Calculated properties

compound & space group & case & functional & volume [Å³/atom] \\
\hline
Hf3Mo3N8Nb2 & Pm & uniaxially strained by +3% along [100] & PET-OMat-S (machine-learned potential) & 11.3 \\
Li5O5Ta & C2/m & - & DFT-PBE & 9.9 \\
Cr2Fe2Ge2Lu & Pnnm & - & DFT-PBE & 14.3 \\
Fe7CoNi6 & P4/mmm & -1.2% uniaxial strain along [001] & MEAM (force field) & 11.4 \\